CoSc$_{7}$Cl$_{12}$ (R$\bar{3}$)
functional: DFT (r2SCAN)
closest Co–Sc contact distance: 2.38 Å
closest Sc–Cl contact distance: 2.51 Å

Fe$_{2}$(SeO$_{4}$)$_{3}$ (P2$_{1}$/c), (10$\bar{1}$) facet, outermost layer 3 O, subsurface O, Se and O
functional: r2SCAN+U
atom-projected moment m of the Fe atoms closest to the surface: 3.88 μB

rhombohedral LaAlO$_{3}$, substitutional fluorine on the oxygen site next to substitutional fluorine on the oxygen site
functional: PBE0
binding energy E$_{b}$ (energy cost of separating the pair) for F$_{O}^{+}$ + F$_{O}^{+}$ ⇌ (F$_{O}$-F$_{O}$)$^{2+}$: -0.21 eV

GdPdSb (P6$_{3}$mc), (10$\bar{1}$0) facet, outermost layer PdSb, subsurface 2 Gd
functional: DFT (r2SCAN)
surface relaxation Δz of the outer Pd atoms (relative to the slab center, outward positive): -0.23 Å
surface relaxation Δz of the outer Sb atoms (relative to the slab center, outward positive): 0.04 Å

Ca$_{2}$NF (Fd$\bar{3}$m), substitutional manganese on the calcium site
functional: r2SCAN with HSE06 band edges
ZPL of the conduction-band-to-defect transition (initial charge state +2): 1.70 eV
d$_{FC}$ (electron capture, initial charge state +2): 0.70 eV
mean phonon energy ħω for electron capture at q = +2: 55 meV
Huang–Rhys factor (lower bound) for electron capture in the +2 charge state: 12.7
classical barrier for nonradiative electron capture in the +2 charge state: 0.36 eV
peak photon energy emitted if electron capture by the +2 charge state is radiative: 1.00 eV

NiAs-type TiSb, (0001) facet, outermost layer a half layer of Ti, subsurface Sb
functional: DFT (r2SCAN)
atom-projected moment m of the Ti atoms closest to the surface: 1.18 μB

zinc-blende InP (F$\bar{4}$3m), copper interstitial, at the defect's most favorable μ limit
functional: r2SCAN+rVV10 with HSE06 band edges
ΔH$_{f}$ (E$_{F}$ = E$_{VBM}$ + E$_{g}$/2): 1.02 eV

Cu$_{3}$AsS$_{4}$ (Pmn2$_{1}$), antisite copper on the arsenic sublattice, at the defect's most favorable μ limit
functional: r2SCAN with HSE06 band edges
remark: further charges may be stable
ΔH$_{f}$ (E$_{F}$ = E$_{VBM}$ + E$_{g}$/2): 0.95 eV